First-principles data

* SrLaPd2P2 (space group P63/mmc): r2SCAN meta-GGA colour parameter L* 72, a* coordinate in CIELAB color space 0.00, CIELAB b* 9, chroma C* 9
* Ni2RuAl3 (space group P4/mmm): r2SCAN meta-GGA colour parameter L* 76, a* coordinate in CIELAB color space 1, CIELAB b* 4, chroma C* 4
* chalcopyrite TlCuSe$_{2}$: r2SCAN meta-GGA colour parameter L* 62, a* coordinate in CIELAB color space 2, CIELAB b* 9, chroma C* 9
* Cu$_{4}$Zn$_{3}$Al (space group I4/mmm, #139): r2SCAN meta-GGA colour parameter L* 72, a* coordinate in CIELAB color space 6, CIELAB b* -11, chroma C* 13
* Sr$_{2}$MgAu$_{2}$ (space group P4/mbm, #127): r2SCAN meta-GGA colour parameter L* 86, a* coordinate in CIELAB color space -4, CIELAB b* 4, chroma C* 6
* Sr$_{2}$Pd$_{4}$Ga$_{3}$Ge (space group P$\bar{4}$m2, #115): r2SCAN meta-GGA colour parameter L* 87, a* coordinate in CIELAB color space -3, CIELAB b* 13, chroma C* 14
* ZrNiPtZn (space group F$\bar{4}$3m, #216): r2SCAN meta-GGA colour parameter L* 70, a* coordinate in CIELAB color space -1, CIELAB b* -5, chroma C* 5
* SrGa$_{2}$Si$_{2}$ (space group I4/mmm, #139): r2SCAN meta-GGA colour parameter L* 79, a* coordinate in CIELAB color space 2, CIELAB b* -2, chroma C* 3